{"compound": "AlCuLa2O6", "space_group": "R-3", "method": "r²SCAN+U with independent particles and r²SCAN+U's gap, where absorption reaches 1 per μm", "remark": "by direct transitions alone, 0.16 eV above the indirect gap", "photon energy at which the absorption coefficient reaches 1 μm⁻¹ [eV]": 1.36}
{"compound": "HgTiO3 (mercury titanate)", "space_group": "R-3c", "method": "DD-RSH-CAM with spin-orbit coupling", "calculated energy by which the lowest direct gap exceeds the band gap with the DD-RSH-CAM functional [eV]": 0.00}
{"compound": "B3LuO6", "space_group": "Cc", "method": "G0W0 with spin-orbit coupling", "calculated energy band gap [eV]": 8.2}
{"compound": "Co2LuSi2", "space_group": "P4/nmm", "method": "r2SCAN meta-GGA", "net spin moment [μB per atom]": 0.0}
{"compound": "ClISn", "space_group": "P3m1", "method": "r2SCAN meta-GGA", "shear modulus [GPa]": 5, "Young's modulus (Y) [GPa]": 14}
{"compound": "NPbSc2", "space_group": "P63/mmc", "method": "r2SCAN meta-GGA", "intrinsic resistivity at 300 K [micro-ohm cm]": 19}
{"compound": "BiO2Zr2", "space_group": "I4/mmm", "method": "r2SCAN meta-GGA", "shear modulus [GPa]": 72, "Young's modulus (Y) [GPa]": 185}
{"compound": "chalcopyrite BeP2Si", "method": "r2SCAN meta-GGA", "cell volume per atom [Å³/atom]": 17}